Calculated properties

Co9Ga8Sb2 in P4/mmm was studied in r²SCAN, where its ρ equals 8.61 g/cm3, its energy relative to competing phases equals 66 meV/atom, its cohesion energy equals 3.82 eV per atom and its density of states at the Fermi level equals 0.32 per eV per atom.

Co₃NiIr₂ in #6 was studied in r²SCAN, where its ρ equals 14.18 g/cm3, its energy relative to competing phases equals 23 meV/atom, its cohesion energy equals 5.50 eV per atom and its density of states at the Fermi level equals 0.76 per eV per atom.